Pb2HgSnTe4 (space group R3m) | PBEsol | mass density 8.282 g/cm^3 | average nearest-neighbour interatomic distance 3.125 Å | lattice constant a 4.465 Å | unit-cell edge length c 43.34 Å | mean Hg-site bond distance (CN = 6) 3.063 Å
Ca2IrZnC (space group P4/mmm) | SCAN | DOS within ~0.2 eV of E_F 0.425 states/eV per atom